N on O's site in amorphous InGaZnO4 of low density (5.53 g/cm³) (at an O site originally bonded to Ga at 1.86 Å, Zn at 1.94 Å, In at 2.32 Å, In at 2.40 Å) was studied in HISS (remark: a learned potential made the glass; not checked against measurements, and a related check on crystals missed; a single hole may be bound too weakly; one site in one model), where its effective correlation energy U equals 0.31 eV.